Task: estimate the LDA result for AgCl₆CsSn (P312, no. 149).
Answer: elastic tensor component C33 19.23 GPa, elastic tensor component C44 8.65 GPa, VRH Poisson's ratio 0.411, longitudinal wave speed c_L in a polycrystal 2.676 km/s, polycrystalline shear wave velocity 1.039 km/s and θ_D from elastic constants 110.9 K

Q: What does PET-OMAD-S (machine-learned potential) give for AuHfInIr (F4̄3m, no. 216)?
A: The cell volume per atom is 17.7 Å3/atom.